First-principles data

crystal; method; remark; single-path hopping rate in the most favorable direction at 25 °C [s⁻¹]; single-path hopping rate in the most favorable direction at 100 °C [s⁻¹]; single-path hopping rate in the most favorable direction at 250 °C [s⁻¹]; single-path hopping rate in the most favorable direction at 400 °C [s⁻¹]
a single Co adatom on Al(111) with Mn in a quarter of its top layer; transition-state theory on r2SCAN+rVV10; "not checked against measurements; the adatom is metastable, as it's lower once it enters or rearranges the surface; the adatom is partly embedded, or the surface buckles under it; functionals disagree on its spin; the added element's arrangement is assumed; the prefactor is assumed, and may be tenfold off"; 20000; 1.3e+06; 1.6e+08; 2.4e+09
single Co adatom on C-covered Rh(111) (θ_C = 0.25 ML); transition-state theory on r2SCAN+rVV10 with PBEsol's prefactor; "not checked against measurements; the search for paths was incomplete; the slab's magnetism may be an artefact; the added element's arrangement is assumed"; 8.3e-08; 0.00085; 32; 11000
single Co adatom on Cu(111) with 0.25 ML Ag substituted into the top layer; transition-state theory on PBEsol with r2SCAN+rVV10's prefactor; "not checked against measurements; the added element's arrangement is assumed"; 6100; 370000; 3.9e+07; 5.1e+08